[PET-OMAD-S (machine-learned potential)] tetragonal BeCd2S3 [No. 119] (remark: without LO-TO splitting): maximum zone-center phonon frequency (no LO-TO splitting) = 521 cm-1
[MACE-MPA-0 (machine-learned potential)] rhombohedral Pb3HgSe3Te [No. 160] (remark: without LO-TO splitting): maximum zone-center phonon frequency (no LO-TO splitting) = 149 cm-1